DFT results

Calculations on Pt_i in alpha-aluminum(III) oxide (most stable geometry for each charge state) with DD-r2SCAN (remark: the supercell may bias an open shell's anisotropy; not checked against measurements) yield an algebraically smallest eigenvalue of Pij, the elastic dipole tensor, in the +1 charge state with EF at the valence-band edge (positive if the crystal expands) of 25.4 eV, a median eigenvalue of Pij for q = +1 and EF = Ev (positive = lattice expansion) of 32.7 eV and a most positive principal value of the elastic dipole tensor for charge state +1, Fermi level pinned at the VBM (positive for an expansive defect) of 48.6 eV.
Calculations on the SiN(CH3)2* + H* → HN(CH3)2* + Si* step on the Si-terminated (110) facet of Mo3Si with harmonic transition-state theory on rev-vdW-DF2 (remark: this method missed its lab check on barriers) yield a 200 °C forward rate constant per site at unit coverages, log10(k/s⁻¹) of 1.8, a 300 °C forward rate constant per site at unit coverages, log10(k/s⁻¹) of 3.9, a 400 °C forward rate constant per site at unit coverages, log10(k/s⁻¹) of 5.3 and a 300 °C reverse rate constant per site at unit coverages, log10(k/s⁻¹) of 1.8.
With transition-state theory on PBEsol with r2SCAN+rVV10's prefactor, we obtain for a single Ru adatom on Mo(110) with Ag in a quarter of its top layer (remark: not checked against measurements; the adatom is metastable, as it's lower once it enters or rearranges the surface; the added element's arrangement is assumed; the prefactor is assumed, and may be tenfold off) a single-path rate of place exchange between adatom and surface atom at 25 °C of 4.8e-13 s⁻¹, a single-path rate of place exchange between adatom and surface atom at 100 °C of 4.8e-08 s⁻¹, a single-path rate of place exchange between adatom and surface atom at 250 °C of 0.024 s⁻¹ and a single-path rate of place exchange between adatom and surface atom at 400 °C of 34 s⁻¹.
With DFT-LDA, we obtain for the layered Ruddlesden-Popper perovskite Sr5Ti4O13 ((001) film at +2% biaxial strain, space group Cmc21, the ideal Ruddlesden-Popper cell's axes a ≤ b, single domain at 0 K and fixed strain) (remark: the same calculation in r2SCAN+rVV10 missed its lab check; the cell is polar, so this may be a frozen ferroelectric's response) a ΔD/(ε0 ΔE) normal to the film between E = ±1 MV/cm of 33.6, an out-of-plane induced polarization at 1 MV/cm of 2.89 μC/cm2 and a stored energy density at an out-of-plane field of 1 MV/cm of 1.44 J/cm³.
With ωB97M-V//ωB97X-D3(BJ), we obtain for e + FeBr(CO) → CO + FeBr+ + 2e (dissociative ionization, gas phase) (remark: not checked against measurements) a thermochemical threshold at 0 K of 9.31 eV.
With transition-state theory on HSE06-D3(BJ)//r2SCAN+rVV10, we obtain for the etch step (*O)3SiF + HF(g) + H2O(g) → (*O)2SiF2 + *OH + H2O(g) (HF breaking the Si-O back bond, with H2O as the proton's relay) on α-quartz SiO2(10-10) with 7.6 vicinal silanols per nm² (1.31 nm² cell) (remark: r2SCAN+rVV10 missed its lab check on barriers; a higher saddle may lie on the way; a lower path may exist; the reference surface relaxed to a lower form) a log10 k_ads→TS (s⁻¹) at 25 °C, adsorbed state as reactant of -19.9, a log10 k_ads→TS (s⁻¹) at 250 °C, adsorbed state as reactant of -6.5 and a log10 k_ads→TS (s⁻¹) at 600 °C, adsorbed state as reactant of 0.5.
With r2SCAN meta-GGA, we obtain for a nearest-neighbor Ge_Si–P_Si pair in beta-trisilicon tetranitride (defect charge of -1) a Bader charge of one N atom 0.9 Å from the defect center of -1.99 e, a Bader charge of one N atom 1.9 Å from the defect center of -2.25 e, a mean Bader charge on 2 N atoms at 2.5 Å from the defect centre of -2.23 e, a Bader charge of one N atom 2.6 Å from the defect center of -2.13 e, a mean Bader charge on 2 Si atoms at 2.6 Å from the defect centre of 3.11 e and a Bader charge of one N atom 3.0 Å from the defect center of -2.09 e.
Calculations on Sc3Ni4Ge4 (Immm) (r2SCAN-optimized geometry with lattice parameters a < b < c) with LAK yield a Sharvin conductance per unit area through the (111) plane of 0.344 ×10¹⁵ S/m².
With HSE06 hybrid DFT, we obtain for a nearest-neighbor V_N–H_i pair in sinoite (disilicon dinitride oxide) (charge -1, spin 1/2, about C1 symmetry, nucleus: N with 3 Si at 1.71 to 1.78 Å, 3.21 Å from the atom with the most spin) (remark: this charge is never the stable one) an isotropic part of the nitrogen-14 hyperfine tensor of 31.0 MHz, a dipolar hyperfine coupling T of ¹⁴N (A∥ = A_iso + 2T) of 2.23 MHz, an e²Qq/h (¹⁴N) of -2.20 MHz, an asymmetry parameter of the electric-field-gradient (EFG) tensor of 0.36, a spin density integrated over the atom's Voronoi cell of 0.056 electrons and a s-orbital spin population in the atom's PAW sphere of 0.010 electrons.
With DFT (PBEsol), we obtain for Al-doped polar orthorhombic ZrO2 (Pca2₁) with Al on 6.25% of cation sites and charge-compensating vacancies on 1.56% of O sites ((111) thin film, in-plane biaxial strain +2%, one Zr30Al2O63 quasirandom supercell, homogeneous ferroelectric switching along the Pbcm path in which O²⁻ penetrates the cation planes) (remark: the same calculation in r2SCAN+rVV10 missed its lab check; the polar phase is strongly distorted; real films switch at far lower fields) a homogeneous-switching coercive field from the path's steepest slope, forward of 13.5 MV/cm and an intrinsic coercive field from the maximum slope of the switching path, backward of 14.8 MV/cm.
Calculations on an ordered monolayer of the carboxylic acid C12H24O3 (R-COOH → RCOO* + H*, R = 11-hydroxyundecyl, H* on a surface anion) on bare (001) surface of the monoclinic polymorph of WO3 (molecular coverage 3.69 nm⁻², 2 per periodic cell) with BEEF-vdW on rev-vdW-DF2 geometries (remark: this kind of calculation missed its lab check; such changes were mostly too negative; protons moved, so the layer isn't quite the equation's product) yield a work function change upon coating (vacuum level shift, no band bending) of -1.70 eV.
Calculations on the gas-phase ion-pair formation e⁻ + ZnMe(CF3) → ZnMe⁺ + CF3⁻ + e⁻ with PBE0-D3(BJ)//ωB97X-D3(BJ) (remark: not checked against measurements) yield a thermochemical threshold at 0 K of 8.83 eV.
With r2SCAN with semicore states, we obtain for an In atom (bonded to 5 O at 2.09 to 2.26 Å) in amorphous In-Ga-O with In:Ga = 1:1 (defect-free, melt-quenched sample 3) (remark: such values missed their lab check, which had only other elements; a learned potential made the glass; the sign means little, as η is near 1) a ¹¹⁵In quadrupole coupling C_Q (eQV_zz/h) of 228 MHz.
With ωB97X-D3(BJ), we obtain for the reactant complex of the gas-phase reaction HfCpCl3 + HOSiH2OSiH2OH → Hf(OSiH2OSiH2OH)CpCl2 + HCl (singlet; second reactant: a molecular model of a pair of neighbouring silanols; surface modeled: silica) a hydrogen–chlorine distance for the bond that the reaction forms of 2.34 Å and a Mayer bond order of the H–Cl bond formed in the reaction of 0.06.
With ωB97M-V//ωB97X-D3(BJ), we obtain for the gas-phase dissociation RuCp(dmpd)⁻ (rearranged) → RuCp⁻ + dmpd (dmpd: 2,4-dimethylpentadienyl) (remark: not checked against measurements; the double hybrid and the other functionals disagree; a ground state's spin is unsure; the ion is at best metastable) a dissociation energy D_0 of 4.09 eV.
With r2SCAN meta-GGA, we obtain for an O atom (bonded to 3 Al at 1.76 to 1.84 Å; 5.3 Å into the amorphous Al2O3 from the electrode's outer plane) in a stack of a-Al2O3 between two W(110) contacts (6.2 extra O/nm²) (remark: one small model of the interface; the stack has a lower, rebuilt form) a ground-state net Bader charge on the oxygen atom of -1.73 e and an electron gain on the core-hole atom in bands within about 1 eV of the Fermi level of 0.00.
With r2SCAN+rVV10, we obtain for a short-circuited Ru(0001)/Hf0.5Zr0.5O2(111)/Ru(0001) capacitor with a polar Pca2_1 film (6 cation planes thick, ordered alloy, hcp Ru strained to fit the film, abrupt single-domain model, polarization counted from cubic fluorite, with Ta in place of all the outermost cations and 1/2 O added for each outermost cation at its top interface) (remark: not checked against measurements) a shift in the average of the top and bottom electron barriers on switching the polarization from down to up of -0.14 eV, an energy difference between polarization states (up minus down) of -0.45 J m⁻² and a VTE at which both polarities are equally favorable in energy (first-order estimate) of 0.67 V.
With DFT (PBEsol), we obtain for Cu(100) with a quarter monolayer of C (remark: the added element's arrangement is assumed) a workfunction of 5.06 eV.
Calculations on t-PbTi0.500Zr0.500O3, 180° domain wall, (100) wall plane (a random 180-site arrangement, no configurational averaging) with HSE06 on r2SCAN+rVV10 geometries (remark: not checked against measurements; the walls aren't all flat; may not be converged with the cell's length) yield a mean ΔEDW,mig (flat wall, single step) of 44 mJ/m².
With r2SCAN meta-GGA, we obtain for S substituting for Si at the coincidence interface of tetragonal WSi2(110) with Si-terminated 3C-SiC(111) (solute coverage 1 atom per 0.71 nm², 4:9 coincidence cell, 0.2° rotation, SiC strained -1.7% and -2.5%) (remark: this method missed its lab check; an idealized interface, with no sites tried inside the SiC; includes a transfer of charge that parted faces wouldn't have) a solute-induced change in the work of separation per solute atom in the Rice-Wang model, solute on the SiC side after fracture (negative = embrittling) of -0.91 eV and a shift in the work of separation per unit interface area due to segregation, for cleavage leaving the solute on SiC of -0.21 J m⁻².
Calculations on CsCl-type MgAu (Fuchs–Sondheimer p = 0, no grain-boundary scattering, averaged over orientations) with PBEsol + a Boltzmann size-effect model (remark: not checked against measurements; its bulk resistivity comes from a calculation that missed its lab check) yield an electrical resistivity at T = 295 K for a square cross-section interconnect line with 5 nm width of 23.1 micro-ohm cm, an electrical resistivity at T = 295 K for a square cross-section interconnect line with 10 nm width of 14.3 micro-ohm cm, an electrical resistivity at T = 295 K for a square cross-section interconnect line with 20 nm width of 9.81 micro-ohm cm and an electrical resistivity at T = 295 K for a square cross-section interconnect line with 50 nm width of 7.16 micro-ohm cm.
Calculations on a stack of SiO2 on Si(001) (model 3) (interface number 1) with TASK (remark: one small model of the interface; the same calculation in HSE06 missed its lab check) yield a valence band offset of silicon with amorphous SiO2, as VBM of silicon minus VBM of the amorphous SiO2 of 3.24 eV and a conduction band offset (CBO) of amorphous SiO2 relative to Si, positive if the amorphous SiO2 CBM is higher of 4.25 eV.
With RPBE on rescaled r2SCAN geometries, we obtain for moly disilicide (MoSi2) (I4/mmm) a bulk density of states at the Fermi energy of 0.0802 states/(eV atom).
Calculations on one H2 molecule in amorphous SiBCN with 8% H (modelled as Si28B24N54C8H10) (at one cell's lowest site, centred 2.31 Å from the nearest atom of the undisturbed glass, closest contact H to H 2.31 Å, at rest) with r2SCAN+rVV10 (remark: the glass is a bond-switching model; for the intact gas, which may also react with the glass) yield a highest harmonic vibrational wavenumber of the guest in the rigid glass of 4300 1/cm, a harmonic wavenumber ν̃ of the 2nd highest guest mode in a rigid glass matrix of 410 1/cm, a 3rd highest harmonic normal-mode frequency of the gas species with the glass network fixed of 360 1/cm, a harmonic wavenumber ν̃ of the 4th highest guest mode in a rigid glass matrix of 220 1/cm and a harmonic wavenumber ν̃ of the 5th highest guest mode in a rigid glass matrix of 130 1/cm.
Calculations on an isolated pair of neutral Nb and Hg atoms (lowest electronic state found) with scalar-relativistic r2SCAN yield a gap from the lowest to the next electron configuration found with the atoms 2 Å apart of 0.88 eV, a gap from the lowest to the next electron configuration found with the atoms 2.2 Å apart of 0.48 eV, a gap from the lowest to the next electron configuration found with the atoms 2.4 Å apart of 0.24 eV, a gap from the lowest to the next electron configuration found with the atoms 2.6 Å apart of 0.11 eV and a gap from the lowest to the next electron configuration found with the atoms 2.8 Å apart of 0.05 eV.
Calculations on iridium tribromide (IrBr3) (C2/m) with r2SCAN+rVV10//rev-vdW-DF2 (remark: not checked against measurements; has imaginary modes) yield an enthalpy of formation at 298 K from solid Ir and Br2 gas at 1 bar (harmonic approximation) of -0.605 eV per atom.
With scalar-relativistic Hartree-Fock, we obtain for the C–Al pair (neutral atoms, isolated) (lowest-lying state found, measured from the free-atom dissociation limit) (remark: not checked against measurements) a V(r = 0.3 Å) of 871.7 eV, a V(r = 0.35 Å) of 612.6 eV, a V(r = 0.4 Å) of 437.7 eV, a V(r = 0.45 Å) of 318.0 eV, a V(r = 0.5 Å) of 235.1 eV and a V(r = 0.6 Å) of 135.6 eV.
Calculations on an adlayer of Cp on Al/Co-terminated CoAl(110) (surface cell area 0.91 nm²) with r2SCAN+rVV10//rev-vdW-DF2 (remark: not checked against measurements; the energy of spin polarization is rev-vdW-DF2's; the slab's lower magnetic state isn't used) yield an adsorbate formation energy averaged over the layer, 4.4 nm⁻², with chemical potentials set by CH4(g) and H2(g) of 5.61 eV.
With PBE0-D3(BJ)//ωB97X-D3(BJ), we obtain for the gas-phase dissociative ionization e⁻ + MePO3H2 → PO(OH)2⁺ + CH3 + 2 e⁻ (parent molecule: methylphosphonic acid) (remark: not checked against measurements) a thermochemical threshold at 0 K of 12.02 eV.
Calculations on gaseous AlH(CH2)(CH3) with ωB97M-V//ωB97X-D3(BJ) yield a ground-state spin multiplicity (2S+1) of 2.
With HSE06 hybrid DFT, we obtain for interstitial Mn in zinc-blende SiGe (F-43m) (an ordered alloy, in its lowest form at each charge) (remark: the spin is unsure; not checked against measurements) a (+1/0) charge transition level above the VBM at -1.5% hydrostatic volume change of 0.962 eV, a (+1/0) charge transition level above the VBM at +1.5% hydrostatic volume change of 1.019 eV, an Ev-referenced +1/0 charge-state transition energy at -2% biaxial strain in the (001) plane, most favourable orientation of 0.822 eV, an ε(+1/0) − E_VBM for the lowest-energy orientation under [110] uniaxial stress at -1% strain of 0.905 eV and an ε(+1/0) − E_VBM for the lowest-energy orientation under [110] uniaxial stress at +1% strain of 0.948 eV.
With ωB97M-V/SMD//B3LYP-D4, we obtain for the aqueous cleavage of the B-N bond of B(OH)2-NHBH2 (a cluster model of boron nitride) by HF (explicit solvation by 3 further H2O, 1 mol dm⁻³ etchant, by an associative mechanism) (remark: this method missed its lab check) a Gibbs free energy of the reactant complex relative to the separated reactants at 25 °C of 23.8 kJ mol⁻¹, a Gibbs free energy of the first transition state (B-F bond formation and H transfer) relative to the separated reactants at 25 °C of 57.7 kJ mol⁻¹, a relative free energy ΔG of the adduct IM1 at 25 °C (separated reactants taken as zero) of 39.6 kJ mol⁻¹, a G_rel of the 2nd TS (H transfer, 25 °C, reference: reactants at infinite separation) of 68.9 kJ mol⁻¹, a ΔG(separated reactants → adduct Int2) at 25 °C of 42.5 kJ mol⁻¹ and a relative Gibbs energy of the post-reaction complex (25 °C, separated reactants as zero) of -17.0 kJ mol⁻¹.